Calculated properties

We ran binary-encounter-Bethe (BEB) theory on Hartree-Fock orbitals with an ωB97M-V threshold on gaseous SiF2(NCO) (name: difluoro(isocyanato)silicon) (remark: not checked against measurements) and found that its total ionisation cross section σ_ion for 70 eV electrons is 7.53 Å², its total ionisation cross section σ_ion for 100 eV electrons is 7.90 Å², its total ionisation cross section σ_ion for 200 eV electrons is 6.99 Å², its total ionisation cross section σ_ion for 500 eV electrons is 4.48 Å² and its total ionisation cross section σ_ion for 1000 eV electrons is 2.82 Å².
We ran binary-encounter-Bethe (BEB) theory on Hartree-Fock orbitals with an ωB97M-V threshold on gaseous Cu(hfac)(vtms) (name: (hexafluoroacetylacetonato)(vinyltrimethylsilane)copper) (remark: not checked against measurements; its ionization threshold is unsure; Hartree-Fock's electronic state may differ from DFT's) and found that its total ionisation cross section σ_ion for 70 eV electrons is 30.8 Å², its total ionisation cross section σ_ion for 100 eV electrons is 32.1 Å², its total ionisation cross section σ_ion for 200 eV electrons is 28.3 Å², its total ionisation cross section σ_ion for 500 eV electrons is 18.2 Å² and its total ionisation cross section σ_ion for 1000 eV electrons is 11.5 Å².